At the r2SCAN level, Ca3IrSn3 (C2/m, no. 12) shows a magnetic moment of 0.0 μB per atom.
At the r2SCAN level, Ti3Ni2Zn3 (P-62m) shows a bulk modulus of 137 GPa.
According to RPBE, the (02-21) surface of GdNi12B6 (R-3m) has an adsorption energy of H by RPBE of -0.60 eV, an adsorption energy of O by RPBE of -0.98 eV and an adsorption energy of H less that of O by RPBE of 0.38 eV.
According to RPBE, the (111) facet of Gd3Hg5 (Cmcm, no. 63) (remark: on (111), next to Gd) has an energy of NH3's fragments side by side in RPBE of -0.80 eV.